First-principles data

compound & symmetry & method & lightness (L*) & colour parameter a* & CIELAB b* & C* (CIELAB color) \\
\hline
rhombohedral VMo6 & #166 & r2SCAN meta-GGA & 81 & 0.00 & 1 & 1 \\
rhombohedral La8AsSe3S4 & #166 & r²SCAN+rVV10 & 46 & 22 & -10 & 24 \\
cubic Nb6PtAg & #200 & r2SCAN meta-GGA & 84 & 0.00 & -1 & 1 \\
monoclinic Ag5SeO6 & #12 & r2SCAN meta-GGA & 50 & -1 & 3 & 3 \\
tetragonal Mn2Co2NiPtAl2 & #115 & r2SCAN meta-GGA & 75 & -4 & 4 & 6 \\
Ta2Cr3Ga & R-3m & r2SCAN meta-GGA & 82 & -2 & 2 & 3 \\
Y4RuIr2 & R-3m & r2SCAN meta-GGA & 73 & 1 & 5 & 5 \\
YAuGa & Imm2 & r2SCAN meta-GGA & 75 & 0.00 & 6 & 6 \\